| formula | space group | theory | remark | result |
|---|---|---|---|---|
| Li3GdCl6 | C2/m, #12 | r2SCAN+rVV10 | the magnetic order is undecided | maximum local magnetic moment 6.94 μB; magnetic polarization J 0.38 T; energy gain of the FM state over the most stable alternative spin configuration 0.0 meV per magnetic atom |
| CuTeI | P41, #76 | r2SCAN+rVV10 | - | formation enthalpy -0.08 eV per atom |